When zinc-blende ZnSe in F-43m is calculated with r2SCAN+rVV10, the density is 5.34 g/cm³, the energy above competing phases is -494 meV/atom and the cohesive energy is 3.02 eV/atom. Measurements on ZnSe (F-43m) find a density of 5.26 g/cm³ (300 K) and a cohesive energy of 119.2 kcal/mol (atomization energy per formula unit).